DFT results

We ran MS1 on MnPtZr [P4/nmm] (remark: not the ground state) and found that its DOS within ~0.2 eV of EF is 0.722 states/eV per atom, its DOS spin polarization near EF is -42.11 % and its maximum atom-resolved spin moment is 4.088 μ_B.
We ran r²SCAN on Sc2AlGaN4 [C2/m] (-1.2% biaxial strain in the (001) plane) and found that its volume is 10.0 Å³ per atom.
When LaZnZr2 [P4/mmm] is calculated with MS-PBEl, the computed bandgap energy is 0.00 eV.
We ran GGA-PBEsol on Ag2CdSnTe4 [I-42m] and found that its heat of formation is -0.16 eV atom⁻¹.
We ran GGA-PBEsol on Al3TaTi2 [P2/m] and found that its volume is 15.9 Å³ per atom.
When Ga2Sb [P63/mmc] is calculated with HSE06, the volume is 21.8 Å³ per atom.
We ran MS1 on As2B4PSb [Pmm2] and found that its conduction-band effective mass is 0.30 m₀.
We ran GGA-PBEsol on InMgNiPd [F-43m] and found that its ρ(300 K) is 7.3 μΩ cm.
We ran GGA-PBEsol on Cu7Ni [Fm-3m] (in the PdCu7 lattice) and found that its magnetic moment per atom is 0.00 μB per atom.
When PPdSc [F-43m] is calculated with GGA-PBEsol (remark: doubtful), the conduction-band effective mass is 0.57 m₀.
We ran HSE06 on Al3AsSb2 [Pmm2] (in the Ga3AsSb2 lattice) and found that its computed bandgap energy is 1.32 eV.
When Rh2W [Cmcm] is calculated with r²SCAN-L (remark: doubtful: it includes the strain energy of another functional's geometry), the heat of formation is -0.18 eV atom⁻¹.